LAK on r2SCAN geometries predicts that a Zn atom (bonded to 5 O at 1.90 to 2.48 Å) in amorphous InGaZnO4 of low density (5.53 g/cm³) (defect-free, quenched sample 2) (remark: such values missed their lab check; a learned potential made the glass) has a quadrupole coupling C_Q of ⁶⁷Zn of 34.0 MHz.